Calculated properties

According to r2SCAN+rVV10, Rb₂RuI₆ (space group Fm3̄m) has a net magnetization of 0.22 μB/atom.